Calculated properties

[r2SCAN+rVV10 with HSE06 band edges] Pt3Ge2 (001)/ScTaO4 (11-1) Schottky contact (remark: this method failed a lab check: a barrier's change between two metals on one substrate): Φ_Bn = 1.78 eV, Φ_Bp = 4.02 eV